Simulation summary

When a surface Ge atom (bonded to 3 Ge, and to O of the adsorbate; 0.6 Å below the adsorbate-free surface's top heavy atom) beside intact adsorbed hexafluoroacetylacetone (enol) on bare Ge(100), with buckled dimers (p(2×2)) (coverage 0.78 per nm²) is calculated with r²SCAN ΔSCF on r²SCAN+rVV10 geometries (remark: its lab check passed, but had no case like this; a 3p hole stands in for the 3d one), the Ge 3d5/2 core-level binding energy (CLBE, from the surface's pre-adsorption vacuum level, aligned to one measured peak) is 34.48 eV, the Ge 3d5/2 CLS relative to the substrate component is 0.68 eV, the initial-state contribution to the Ge 3d5/2 core-level shift relative to the substrate peak is 0.46 eV and the Ge 3d5/2 XPS shift due to final-state effects, measured from the substrate's own peak is 0.22 eV.